First-principles data

With HSE06, we obtain for the Zn_{Al}-Zr_{Al} complex in AlN (aluminium nitride) (spin-1/2 center with charge +1, near-Cs symmetry) a sum of Al atomic spin populations of 0.00 electrons, a sum of N atomic spin populations of 0.95 electrons, a sum of Zn atomic spin populations of 0.05 electrons and a sum of Zr atomic spin populations of 0.00 electrons.